DFT results

Crystal  Symmetry  Case  Method  Remark  Result
unsupported (112) nanosheet comprising 8 cationic layers of t-HfO2 (P42/nmc)  -  indexed with a = 3.6 Å, b = 3.6 Å, c = 5.2 Å, (2×1) surface cell, unpassivated  r2SCAN+rVV10  not checked against measurements; it may have no barrier to the lower form; only metastable  surface formation energy (mean of both faces) 2.06 J m-2; energy above the bulk monoclinic (P21/c) polymorph 713.4 meV per cation; ΔE above the lowest-energy configuration found for the same film 79 meV per cation; size of the vacuum-level shift from one face to the other 0.00 eV
3C-SiC  F-43m  Rh on Si's site, in its lowest form at each charge  HSE06  the spin is unsure; not checked against measurements  thermodynamic transition level ε(0/-1) relative to the valence band maximum at a hydrostatic volumetric strain of +1.5% 2.173 eV